Calculated properties

| compound | system | functional | remark | surface reaction barrier starting from the adsorbed state [eV] | transition-state energy referenced to the reactants at infinite separation [eV] |
|---|---|---|---|---|---|
| (101) surface of α-cristobalite SiO₂ at a coverage of 4.9 OCH₃ nm⁻² | reaction OMe* + BuSH → SBu* + MeOH (BuSH = butanethiol), A = 1.63 nm² per cell | r2SCAN+rVV10 | this method missed its lab check on barriers | 1.89 | 1.39 |